crystal & theory & remark & result & lab value \\
\hline
CoSi/InGaP2(001) & r²SCAN with HSE06 band edges & this method failed a lab check: a barrier's change between two contacts on one III–V crystal; this method failed a lab check: a barrier's change between two nitrides or other such compounds on Si or Ge & Schottky barrier to the conduction band 0.87 eV; Schottky barrier to the valence band 0.86 eV & - \\
TiSi/BP(001) & r²SCAN with HSE06 band edges & this method failed a lab check: a barrier's change between two contacts on one III–V crystal; this method failed a lab check: a barrier's change between two nitrides or other such compounds on Si or Ge & Schottky barrier to the conduction band 0.78 eV; Schottky barrier to the valence band 1.17 eV & - \\
NbAu2 on c-BN(001) & r²SCAN with HSE06 band edges & this method failed its lab check & Schottky barrier to the conduction band 2.90 eV; Schottky barrier to the valence band 2.88 eV & - \\
TaB2/GaAs(110) & r²SCAN with HSE06 band edges & this method failed a lab check: a barrier's change between two contacts on one III–V crystal; this method failed a lab check: a barrier's change between two nitrides or other such compounds on Si or Ge & Schottky barrier to the conduction band 0.31 eV; Schottky barrier to the valence band 0.92 eV & - \\
Ru/CdTe(001) & r²SCAN with HSE06 band edges & this method failed a lab check: a barrier's change between two contacts on one III–V crystal; this method failed a lab check: a barrier's change between two nitrides or other such compounds on Si or Ge & Schottky barrier to the conduction band 0.60 eV; Schottky barrier to the valence band 0.64 eV & - \\
RuAl(110)–Y2O3(110) interface & r²SCAN+rVV10 with HSE06 band edges & - & Schottky barrier to the conduction band 2.40 eV & - \\
monolayer SnSe2 on Ta2Se & r²SCAN+rVV10 with HSE06 band edges & this method failed a lab check: a barrier's change between two contacts, against spectra & Schottky barrier to the conduction band 0.125 eV; Schottky barrier to the valence band 1.31 eV & - \\
Mg/InAlP2(001) & r²SCAN with HSE06 band edges & this method failed a lab check: a barrier's change between two contacts on one III–V crystal; this method failed a lab check: a barrier's change between two nitrides or other such compounds on Si or Ge & Schottky barrier to the conduction band 0.94 eV; Schottky barrier to the valence band 1.29 eV & - \\
Mo(110)–LaAlO3(10−14) interface & r²SCAN+rVV10 with HSE06 band edges & - & Schottky barrier to the conduction band 1.28 eV & - \\
Nb/F-terminated diamond(111) & r²SCAN with HSE06 band edges & this method failed its lab check & Schottky barrier to the conduction band 0.82 eV; Schottky barrier to the valence band 4.48 eV & - \\
Mg(10-10)/WSi2N4 monolayer junction & r²SCAN+rVV10 with HSE06 band edges & this method failed a lab check: a barrier's change between two contacts, against spectra & Schottky barrier to the conduction band 0.44 eV; Schottky barrier to the valence band 2.254 eV & - \\
Ag(111)–MgGa2O4(001) interface & r²SCAN+rVV10 with HSE06 band edges & - & Schottky barrier to the conduction band 1.58 eV & - \\
Yb/ZnSe(110) & r²SCAN with HSE06 band edges & this method failed a lab check: a barrier's change between two contacts on one III–V crystal; this method failed a lab check: a barrier's change between two nitrides or other such compounds on Si or Ge & Schottky barrier to the conduction band 0.30 eV; Schottky barrier to the valence band 1.99 eV & - \\
amorphous Ba0.5Zn0.5O0.73N0.18 on GaN & r²SCAN with hybrid band edges & a learned potential made the glass; this method failed a lab check: barrier for electrons & conduction band lineup (insulator measured from the semiconductor) 0.304 eV & - \\
Cu2Sb/ZnO(0001) & r²SCAN with HSE06 band edges & this method failed its lab check & Schottky barrier to the conduction band -0.49 eV; Schottky barrier to the valence band 2.99 eV & - \\
P63/mmc Hf(10-11) on R3m BaTiO3(11-20) & r²SCAN+rVV10 with HSE06 band edges & this method failed a lab check: a barrier's change between two metals on one substrate & Schottky barrier to the conduction band 0.19 eV; Schottky barrier to the valence band 3.48 eV & - \\
CuAl2(211) (I4/mcm)/ScAl3N4(010) (Cm) [wurtzite (11-20)] stack & r²SCAN+rVV10 with HSE06 band edges & this method failed a lab check: a barrier's change between two metals on one substrate & Schottky barrier to the conduction band 2.04 eV; Schottky barrier to the valence band 3.00 eV & - \\
P63/mmc Ti3Al(0001) on P-3m1 Ag2BaS2(0001) & r²SCAN+rVV10 with HSE06 band edges & this method failed a lab check: a barrier's change between two metals on one substrate & Schottky barrier to the conduction band 0.01 eV; Schottky barrier to the valence band 1.98 eV & - \\
YS/GaN(0001) & r²SCAN with HSE06 band edges & this method failed its lab check & Schottky barrier to the conduction band 1.52 eV; Schottky barrier to the valence band 1.63 eV & - \\
W2B on InGaAs2(001) & r²SCAN with HSE06 band edges & this method failed its lab check & Schottky barrier to the conduction band 0.01 eV; Schottky barrier to the valence band 0.51 eV & - \\
Au/3C-SiC(110) & r²SCAN with HSE06 band edges & this method failed its lab check & Schottky barrier to the conduction band 0.24 eV; Schottky barrier to the valence band 1.98 eV & Au on SiC (3C): Schottky barrier for electrons 1.15 eV (film, n-type CVD epilayer, chemically etched, capacitance-voltage), Schottky barrier for holes 1.12 eV (300 K, p-type, I-V) \\
WC(10-11) (P-6m2)/Cu2ZnSiS4(010) (Pmn21) stack & r²SCAN+rVV10 with HSE06 band edges & this method failed a lab check: a barrier's change between two metals on one substrate & Schottky barrier to the conduction band 1.39 eV; Schottky barrier to the valence band 1.31 eV & - \\
Ru/GaN(10-10) & r²SCAN with HSE06 band edges & this method failed its lab check & Schottky barrier to the conduction band 1.32 eV; Schottky barrier to the valence band 1.83 eV & Ru on GaN: Schottky barrier for electrons 0.73 eV (n-type, Pt/Ru bilayer contact, I-V) \\
P-6m2 LiPd(10-11) on P-1 In4Sn3O12(001) & r²SCAN+rVV10 with HSE06 band edges & this method failed a lab check: a barrier's change between two metals on one substrate & Schottky barrier to the conduction band -0.07 eV; Schottky barrier to the valence band 2.85 eV & - \\